elementary step CH₃C(O)₂CHC(C)O* + O* → CH₃C(O)₂CC(C)O* + OH* on Mo(110)
functional: r2SCAN+rVV10//rev-vdW-DF2
remark: not checked against measurements
reaction energy at infinite separation of the adsorbed species: 1.40 eV